Calculated properties

## monoclinic K₄BiSb₃S₄Se₄ in #8
r²SCAN results
remark: doubtful: it includes the strain energy of another functional's geometry
energy of mixing from KBiSSe and KSbSSe in the Cm structure: 3.984 meV/atom